When FeCoB [Fmmm, orthorhombic] is calculated with r2SCAN+DMFT at 600 K with a fixed double counting, paramagnetic, the energy gap from paramagnetic DMFT is 0.0 eV, the maximum instantaneous local moment along a single axis (DMFT) is 1.96 μ_B and the largest persistent on-site moment along one axis in the paramagnetic DMFT solution is 0.97 μ_B.

We ran r2SCAN+DMFT at 600 K with a fixed double counting, paramagnetic on Fe$_{5}$Al$_{4}$Si [P4/mmm, tetragonal] and found that its energy gap from paramagnetic DMFT is 0.0 eV, its maximum instantaneous local moment along a single axis (DMFT) is 1.89 μ_B and its DMFT persistent local moment is 1.11 μ_B.

We ran PBEsol+DMFT at 600 K, paramagnetic on zinc blende FeN [F-43m, cubic] (double counting: following, bands: pbesol, kelvin: 600) and found that its energy gap from paramagnetic DMFT is 0.0 eV, its m*/m$_{band}$ (DMFT) is 1.38, its Sommerfeld coefficient γ per formula unit from DMFT is 4.5 mJ/(mol K²), its largest persistent on-site moment along one axis in the paramagnetic DMFT solution is 0.27 μ_B and its maximum instantaneous local moment along a single axis (DMFT) is 1.793 μ_B.

When Ti$_{4}$Ni$_{2}$As$_{3}$ [Amm2, orthorhombic] is calculated with r2SCAN+DMFT at 600 K with a fixed double counting, paramagnetic, the energy gap from paramagnetic DMFT is 0.0 eV, the m*/m$_{band}$ (DMFT) is 1.23, the Sommerfeld coefficient γ per formula unit from DMFT is 14.7 mJ/(mol K²), the maximum instantaneous local moment along a single axis (DMFT) is 1.61 μ_B and the largest persistent on-site moment along one axis in the paramagnetic DMFT solution is 0.12 μ_B.